Relaxed structures from a DFT study of the As vacancy at the Ga core of the Lomer edge dislocation in GaAs (F-43m)

They can include metastable forms and reference structures, such as a clean host or a free molecule. Learned potentials proposed many of the starting structures, and made any amorphous part.

The defect in the dipole's cell (As279Ga280, charge -1), relaxed in r2SCAN:
559
Lattice="19.9079 -20.1493 -2.0116 19.9108 20.1493 1.9971 0 0 16.0337" pbc="T T T"
Ga 19.971 -18.005 -0.004
As 22.087 -16.597 -0.016
As 18.089 -16.512 -0.008
Ga 20.445 -12.252 -0.01
Ga 24.449 -12.324 -0.016
Ga 16.542 -12.128 -0.007
Ga 12.633 -11.97 -0.006
As 26.525 -10.915 -0.014
As 22.469 -10.833 -0.012
As 10.618 -10.664 -0.005
As 14.633 -10.66 -0.006
As 18.534 -10.749 -0.008
Ga 8.618 -6.654 -0.003
Ga 12.561 -6.62 -0.006
Ga 16.471 -6.532 -0.007
Ga 20.357 -6.472 -0.009
Ga 24.374 -6.479 -0.011
Ga 28.465 -6.395 -0.012
Ga 32.572 -6.392 -0.012
As 10.571 -5.302 -0.006
As 6.714 -5.202 -0.003
As 14.474 -5.181 -0.006
As 18.343 -5.024 -0.008
As 22.313 -5.03 -0.009
As 26.354 -4.984 -0.011
As 34.68 -4.984 -0.013
As 30.517 -4.865 -0.012
Ga 4.91 -1.28 0
Ga 11.743 -1.044 -0.005
Ga 1.484 -0.773 0
Ga 15.678 -0.785 -0.007
Ga 19.696 -0.736 -0.008
Ga 23.733 -0.701 -0.009
Ga 37.307 -0.706 -0.015
Ga 27.82 -0.624 -0.011
Ga 33.232 -0.624 -0.013
Ga 9.274 -0.442 -0.008
Ga 8.471 1.53 1.754
Ga 10.498 -3.871 1.927
As 8.705 -2.272 1.867
As 6.403 3.271 1.944
As 19.547 -19.405 1.998
Ga 22.278 -15.157 1.982
Ga 18.299 -15.091 1.995
As 24.395 -13.803 1.97
As 20.343 -13.681 1.991
As 16.481 -13.511 1.996
Ga 22.455 -9.38 1.991
Ga 26.503 -9.42 1.987
Ga 10.613 -9.315 1.996
Ga 14.61 -9.304 1.994
Ga 18.52 -9.348 1.994
As 8.604 -8.001 1.999
As 12.606 -7.98 1.99
As 16.566 -7.912 1.993
As 20.471 -7.902 1.993
As 24.466 -7.943 1.992
As 28.51 -7.893 1.992
Ga 6.89 -3.816 1.983
Ga 14.318 -3.788 1.975
Ga 18.137 -3.61 1.997
Ga 22.122 -3.598 1.996
Ga 26.217 -3.528 1.994
Ga 34.813 -3.527 1.992
Ga 30.516 -3.371 1.993
As 12.366 -2.41 1.959
As 16.089 -2.188 1.995
As 20.04 -2.145 1.996
As 24.055 -2.122 1.996
As 36.97 -2.122 1.992
As 28.218 -2.028 1.994
As 32.818 -2.025 1.992
Ga 13.096 1.973 2.003
Ga 4.139 2.091 2.028
Ga 17.211 2.108 1.999
Ga 21.21 2.146 1.996
Ga 25.14 2.205 1.995
Ga 35.935 2.209 1.991
Ga 28.803 2.68 1.994
Ga 32.27 2.682 1.993
As 10.754 3.117 2.005
As 15.055 3.486 2.006
As 19.128 3.588 1.999
As 23.084 3.638 1.996
As 26.781 3.933 1.994
As 34.292 3.936 1.991
As 30.535 4.278 1.993
Ga 8.618 7.671 1.986
Ga 12.66 7.718 2.005
Ga 16.723 7.863 2.001
Ga 20.713 7.901 1.997
Ga 24.607 8.011 1.995
Ga 28.518 8.175 1.994
As 10.624 9.222 1.999
As 14.646 9.268 2.003
As 18.696 9.333 1.999
As 22.619 9.398 1.996
As 26.511 9.476 1.995
Ga 20.741 13.643 1.997
Ga 24.64 13.591 1.995
Ga 16.749 13.671 1.999
As 18.803 15.11 1.998
As 22.744 15.072 1.997
As 5.008 -2.34 2.129
As 10.573 -5.261 3.939
Ga 6.455 4.794 3.935
Ga 19.949 -18.001 4.002
As 22.043 -16.569 3.998
As 18.073 -16.505 4.002
Ga 20.442 -12.251 3.995
Ga 24.448 -12.326 3.977
Ga 16.541 -12.127 3.999
Ga 12.633 -11.968 4.001
As 26.518 -10.912 3.992
As 22.468 -10.836 3.989
As 10.619 -10.66 4.001
As 14.633 -10.658 3.997
As 18.532 -10.748 3.997
Ga 8.64 -6.645 3.997
Ga 12.553 -6.601 3.97
Ga 16.468 -6.53 3.99
Ga 20.361 -6.478 4
Ga 24.375 -6.483 3.998
Ga 28.464 -6.396 3.998
Ga 32.572 -6.391 3.998
As 6.735 -5.196 3.988
As 14.474 -5.172 3.978
As 18.348 -5.029 3.999
As 22.316 -5.033 3.999
As 26.354 -4.986 3.998
As 34.682 -4.983 3.997
As 30.518 -4.866 3.998
Ga 9.327 -1.237 4.013
Ga 11.774 -1.187 4.004
Ga 15.661 -0.8 4.005
Ga 1.528 -0.748 4.013
Ga 19.69 -0.739 4.002
Ga 23.73 -0.701 4
Ga 37.316 -0.7 3.995
Ga 27.819 -0.624 3.998
Ga 33.233 -0.623 3.996
As 7.702 0.54 3.991
As 13.475 0.545 3.994
As 3.659 0.687 4.013
As 17.559 0.697 4.002
As 21.592 0.743 4.001
As 25.626 0.816 4
As 35.428 0.822 3.995
As 29.287 1.341 3.998
As 31.776 1.345 3.997
Ga 10.678 4.628 3.991
Ga 14.86 4.918 4.008
Ga 18.902 5.01 4.003
Ga 22.863 5.055 4
Ga 26.69 5.307 3.998
Ga 34.379 5.311 3.995
Ga 30.534 5.58 3.997
As 8.606 6.168 3.991
As 12.688 6.225 4.015
As 16.818 6.417 4.008
As 20.828 6.479 4.002
As 24.677 6.633 3.999
As 28.525 6.84 3.998
As 32.541 6.843 3.996
Ga 10.616 10.726 4.002
Ga 14.644 10.751 4.008
Ga 18.681 10.771 4.005
Ga 22.615 10.791 4.001
Ga 26.521 10.824 3.998
As 16.675 12.216 4.006
As 20.659 12.233 4.006
As 24.566 12.22 3.997
As 12.626 12.262 4.005
Ga 22.877 16.428 4.04
Ga 18.979 16.54 4.004
As 21.055 17.983 4.011
Ga 5.551 -0.799 4.057
As 19.549 -19.404 6.006
Ga 18.288 -15.084 6.007
Ga 22.255 -15.146 6.005
As 24.346 -13.751 6.004
As 20.327 -13.668 6.006
As 16.472 -13.501 6.009
Ga 22.462 -9.393 6.003
Ga 26.501 -9.424 6.002
Ga 10.621 -9.311 6.002
Ga 14.608 -9.297 5.993
Ga 18.519 -9.347 6.001
As 8.615 -7.995 6
As 12.608 -7.966 5.979
As 16.566 -7.908 5.996
As 20.477 -7.909 6.003
As 24.467 -7.947 6.003
As 28.508 -7.896 6.002
Ga 10.612 -4.017 6.002
Ga 6.842 -3.868 6.014
Ga 14.369 -3.836 6.003
Ga 18.154 -3.618 6.005
Ga 22.129 -3.6 6.004
Ga 26.22 -3.529 6.003
Ga 34.822 -3.525 6.001
Ga 30.52 -3.371 6.002
As 8.781 -2.518 6.02
As 12.423 -2.484 5.995
As 5.103 -2.235 6.021
As 16.108 -2.201 6.004
As 20.05 -2.148 6.005
As 24.06 -2.122 6.004
As 36.983 -2.12 6
As 28.221 -2.028 6.002
As 32.823 -2.025 6.001
Ga 8.168 1.886 6
Ga 13.05 1.914 6.003
Ga 4.054 2.093 6.016
Ga 17.185 2.102 6.005
Ga 21.199 2.146 6.005
Ga 25.134 2.206 6.004
Ga 35.926 2.211 6
Ga 28.798 2.68 6.002
Ga 32.264 2.683 6.001
As 10.626 3.099 5.999
As 6.239 3.453 6.01
As 15.002 3.467 6.007
As 19.108 3.585 6.006
As 23.076 3.638 6.005
As 26.776 3.934 6.004
As 34.285 3.939 6.001
As 30.53 4.28 6.002
Ga 8.606 7.68 5.996
Ga 12.651 7.718 6.013
Ga 16.718 7.864 6.011
Ga 20.711 7.901 6.006
Ga 24.607 8.011 6.004
Ga 28.52 8.178 6.001
As 10.618 9.222 6.007
As 14.64 9.267 6.014
As 18.693 9.333 6.01
As 22.618 9.396 6.004
As 26.511 9.477 6.002
Ga 20.741 13.639 6.02
Ga 24.656 13.598 5.993
Ga 16.754 13.676 6.009
As 18.809 15.113 6.011
As 22.746 15.059 6.044
Ga 19.949 -18.001 8.01
As 22.043 -16.569 8.011
As 18.074 -16.504 8.01
Ga 24.448 -12.327 8.031
Ga 20.438 -12.247 8.015
Ga 16.532 -12.114 8.011
Ga 12.633 -11.961 8.012
As 26.518 -10.912 8.013
As 22.467 -10.835 8.018
As 10.622 -10.65 8.012
As 18.528 -10.74 8.012
As 14.625 -10.638 8.011
Ga 8.639 -6.665 8.013
Ga 12.596 -6.659 8.011
Ga 16.487 -6.545 8.01
Ga 20.367 -6.48 8.008
Ga 24.378 -6.484 8.008
Ga 28.466 -6.396 8.006
Ga 32.575 -6.39 8.004
As 10.617 -5.348 8.011
As 6.721 -5.233 8.013
As 14.495 -5.2 8.011
As 18.356 -5.033 8.009
As 22.32 -5.034 8.008
As 26.356 -4.986 8.007
As 34.687 -4.982 8.004
As 30.52 -4.865 8.006
Ga 9.391 -1.227 8.011
Ga 11.825 -1.224 8.012
Ga 5.549 -0.83 8.017
Ga 15.674 -0.812 8.01
Ga 1.536 -0.742 8.017
Ga 19.692 -0.741 8.009
Ga 23.73 -0.702 8.008
Ga 37.32 -0.699 8.003
Ga 27.818 -0.624 8.007
Ga 33.234 -0.623 8.005
As 7.737 0.525 8.017
As 13.482 0.538 8.011
As 3.671 0.686 8.017
As 17.559 0.698 8.009
As 21.591 0.744 8.009
As 25.625 0.816 8.008
As 35.43 0.822 8.004
As 29.286 1.341 8.007
As 31.774 1.344 8.005
Ga 10.625 4.609 8.013
Ga 6.401 4.898 8.016
Ga 14.837 4.906 8.01
Ga 18.893 5.009 8.01
Ga 22.86 5.056 8.009
Ga 26.689 5.31 8.007
Ga 34.374 5.316 8.005
Ga 30.532 5.583 8.006
As 8.586 6.191 8.014
As 12.658 6.208 8.012
As 16.802 6.408 8.01
As 20.823 6.478 8.01
As 24.675 6.635 8.009
As 28.524 6.845 8.007
As 32.538 6.849 8.005
Ga 10.613 10.725 8.013
Ga 14.647 10.757 8.012
Ga 18.683 10.772 8.015
Ga 22.622 10.793 8.004
Ga 26.529 10.829 8.003
As 16.679 12.219 8.013
As 20.663 12.23 8.021
As 24.574 12.223 7.999
As 12.625 12.261 8.013
Ga 19.002 16.55 8.012
Ga 22.966 16.514 8.018
As 21.082 17.996 8.013
As 19.548 -19.405 10.014
Ga 22.277 -15.156 10.026
Ga 18.297 -15.085 10.015
As 24.394 -13.803 10.038
As 20.343 -13.679 10.018
As 16.478 -13.504 10.013
Ga 22.455 -9.38 10.017
Ga 26.503 -9.421 10.017
Ga 10.621 -9.311 10.022
Ga 14.606 -9.297 10.028
Ga 18.517 -9.345 10.02
As 8.614 -7.995 10.027
As 12.607 -7.965 10.042
As 16.565 -7.906 10.024
As 20.471 -7.902 10.016
As 24.467 -7.944 10.014
As 28.51 -7.893 10.011
Ga 10.612 -4.017 10.02
Ga 6.841 -3.868 10.012
Ga 14.369 -3.836 10.019
Ga 18.153 -3.617 10.013
Ga 22.128 -3.6 10.012
Ga 26.219 -3.528 10.011
Ga 34.823 -3.525 10.008
Ga 30.521 -3.368 10.009
As 8.781 -2.52 10.001
As 12.423 -2.484 10.03
As 5.104 -2.234 10.012
As 16.107 -2.201 10.016
As 20.049 -2.147 10.013
As 24.058 -2.122 10.012
As 36.984 -2.12 10.007
As 28.219 -2.027 10.011
As 32.824 -2.025 10.009
Ga 8.168 1.887 10.033
Ga 13.05 1.914 10.019
Ga 4.055 2.093 10.019
Ga 17.185 2.102 10.013
Ga 21.198 2.146 10.013
Ga 25.134 2.206 10.012
Ga 35.926 2.212 10.008
Ga 28.798 2.681 10.011
Ga 32.264 2.683 10.009
As 10.626 3.099 10.026
As 6.239 3.454 10.022
As 15.002 3.467 10.014
As 19.107 3.584 10.013
As 23.076 3.638 10.013
As 26.776 3.934 10.011
As 34.284 3.939 10.008
As 30.53 4.28 10.009
Ga 8.606 7.68 10.031
Ga 12.651 7.717 10.011
Ga 16.717 7.861 10.011
Ga 20.716 7.904 10.012
Ga 24.612 8.016 10.011
Ga 28.524 8.184 10.01
As 10.618 9.222 10.019
As 14.641 9.267 10.01
As 18.692 9.327 10.012
As 22.625 9.402 10.011
As 26.517 9.485 10.011
Ga 24.643 13.58 10.011
Ga 16.761 13.678 10.016
Ga 20.764 13.665 10.014
As 18.817 15.118 10.015
As 22.776 15.096 10.014
Ga 19.971 -18.003 12.014
As 22.087 -16.595 12.025
As 18.09 -16.509 12.018
Ga 20.444 -12.251 12.021
Ga 24.448 -12.324 12.024
Ga 16.542 -12.127 12.021
Ga 12.633 -11.968 12.022
As 26.525 -10.916 12.019
As 22.469 -10.833 12.02
As 10.62 -10.66 12.023
As 14.634 -10.658 12.024
As 18.533 -10.748 12.021
Ga 8.639 -6.645 12.029
Ga 16.467 -6.529 12.031
Ga 20.359 -6.474 12.019
Ga 24.375 -6.48 12.017
Ga 28.466 -6.395 12.015
Ga 32.574 -6.391 12.013
As 6.733 -5.198 12.038
As 14.473 -5.172 12.043
As 18.345 -5.027 12.021
As 22.315 -5.031 12.017
As 26.355 -4.985 12.015
As 34.683 -4.983 12.011
As 30.519 -4.865 12.013
Ga 9.325 -1.24 12.009
Ga 11.773 -1.188 12.021
Ga 5.55 -0.8 11.977
Ga 15.659 -0.8 12.015
Ga 1.528 -0.749 12.021
Ga 19.689 -0.739 12.016
Ga 23.729 -0.701 12.016
Ga 37.317 -0.7 12.011
Ga 27.817 -0.623 12.014
Ga 33.235 -0.623 12.012
As 7.702 0.539 12.042
As 13.473 0.545 12.028
As 3.659 0.686 12.021
As 17.558 0.697 12.016
As 21.591 0.743 12.016
As 25.625 0.816 12.016
As 35.431 0.823 12.012
As 29.286 1.342 12.015
As 31.774 1.344 12.012
Ga 10.677 4.628 12.033
Ga 14.859 4.917 12.014
Ga 18.903 5.01 12.016
Ga 22.865 5.056 12.016
Ga 26.693 5.31 12.014
Ga 34.378 5.315 12.012
Ga 30.536 5.583 12.013
As 8.606 6.168 12.037
As 12.688 6.225 12.01
As 16.818 6.416 12.014
As 20.831 6.481 12.015
As 24.679 6.635 12.014
As 28.527 6.845 12.013
As 32.542 6.848 12.012
Ga 10.617 10.726 12.023
Ga 14.645 10.751 12.017
Ga 18.681 10.769 12.013
Ga 22.621 10.792 12.02
Ga 26.528 10.828 12.019
As 16.677 12.216 12.017
As 20.661 12.228 12.006
As 24.573 12.223 12.023
As 12.628 12.262 12.02
Ga 19.003 16.549 12.019
Ga 22.966 16.514 12.01
As 21.082 17.995 12.016
Ga 12.552 -6.601 12.051
As 10.572 -5.262 12.083
Ga 6.456 4.793 12.099
As 5.009 -2.341 13.904
As 19.536 -19.401 14.021
Ga 22.284 -15.155 14.022
Ga 18.302 -15.09 14.022
As 24.39 -13.79 14.02
As 20.346 -13.683 14.022
As 16.483 -13.511 14.023
Ga 22.457 -9.381 14.021
Ga 26.503 -9.421 14.019
Ga 10.613 -9.315 14.028
Ga 14.61 -9.304 14.027
Ga 18.52 -9.348 14.024
As 8.604 -8 14.028
As 12.606 -7.98 14.032
As 16.566 -7.912 14.027
As 20.471 -7.902 14.022
As 24.467 -7.943 14.02
As 28.511 -7.894 14.019
Ga 6.889 -3.82 14.044
Ga 14.316 -3.788 14.046
Ga 18.136 -3.608 14.021
Ga 22.121 -3.597 14.02
Ga 26.216 -3.527 14.019
Ga 34.813 -3.528 14.016
Ga 30.518 -3.369 14.017
As 16.087 -2.188 14.025
As 20.039 -2.145 14.022
As 24.055 -2.122 14.02
As 36.97 -2.122 14.013
As 28.218 -2.027 14.018
As 32.819 -2.025 14.017
Ga 13.095 1.975 14.019
Ga 4.138 2.089 14.007
Ga 17.211 2.109 14.019
Ga 21.211 2.147 14.021
Ga 25.14 2.207 14.02
Ga 35.936 2.211 14.014
Ga 28.803 2.681 14.019
Ga 32.27 2.683 14.015
As 10.754 3.12 14.021
As 15.055 3.485 14.016
As 19.129 3.589 14.02
As 23.086 3.64 14.02
As 26.782 3.934 14.018
As 34.292 3.938 14.015
As 30.536 4.28 14.017
Ga 8.618 7.671 14.041
Ga 12.659 7.717 14.02
Ga 16.723 7.862 14.02
Ga 20.713 7.9 14.021
Ga 24.608 8.011 14.02
Ga 28.52 8.178 14.02
As 10.624 9.222 14.026
As 14.646 9.267 14.021
As 18.696 9.332 14.02
As 22.62 9.397 14.021
As 26.512 9.477 14.02
Ga 20.74 13.638 14.007
Ga 24.655 13.596 14.029
Ga 16.753 13.673 14.022
As 18.808 15.111 14.019
As 22.745 15.058 13.982
Ga 10.494 -3.871 14.094
As 12.363 -2.412 14.065
As 6.405 3.268 14.091
As 8.7 -2.274 14.155
Ga 8.473 1.532 14.274
As 13.526 0.596 16.028
As 3.648 0.711 16.034
As 17.576 0.707 16.026
As 21.599 0.744 16.025
As 25.629 0.816 16.024
As 35.428 0.824 16.019
As 29.29 1.341 16.023
As 31.777 1.346 16.021
Ga 10.726 4.623 16.031
Ga 6.43 4.8 16.034
Ga 14.874 4.914 16.027
Ga 18.909 5.009 16.027
Ga 22.867 5.054 16.026
Ga 26.692 5.307 16.024
Ga 34.381 5.311 16.02
Ga 30.536 5.579 16.022
As 8.616 6.151 16.03
As 12.707 6.232 16.03
As 16.826 6.418 16.028
As 20.833 6.48 16.026
As 24.679 6.634 16.024
As 28.527 6.84 16.023
As 32.543 6.843 16.021
Ga 10.62 10.726 16.029
Ga 14.645 10.749 16.028
Ga 18.681 10.77 16.026
Ga 22.615 10.79 16.025
Ga 26.521 10.824 16.025
As 16.675 12.215 16.027
As 20.659 12.232 16.022
As 24.566 12.22 16.026
As 12.628 12.262 16.029
Ga 22.878 16.427 15.987
Ga 18.979 16.538 16.026
As 21.055 17.981 16.017
